When an N vacancy near the heterointerface of Al<sub>0.5</sub>Ga<sub>0.5</sub>N grown pseudomorphically on GaN(0001) (6.1 Å inside GaN from its N-polar (000-1) interface with Al<sub>0.5</sub>Ga<sub>0.5</sub>N (interface 2), bonded to 4 Ga) is calculated with HSE06 (remark: one site in one model; this method missed its lab check), the +1/0 trap level above the Al<sub>0.5</sub>Ga<sub>0.5</sub>N valence band edge is 3.32 eV, the distance below the Al<sub>0.5</sub>Ga<sub>0.5</sub>N CBM of the Fermi level at which charge states +1 and 0 have equal formation energy is 0.82 eV, the 0/-1 trap level above the GaN valence band edge is 3.16 eV, the distance below the GaN CBM of the Fermi level at which charge states 0 and -1 have equal formation energy is 0.05 eV, the 0/-1 trap level above the Al<sub>0.5</sub>Ga<sub>0.5</sub>N valence band edge is 3.39 eV and the distance below the Al<sub>0.5</sub>Ga<sub>0.5</sub>N CBM of the Fermi level at which charge states 0 and -1 have equal formation energy is 0.76 eV.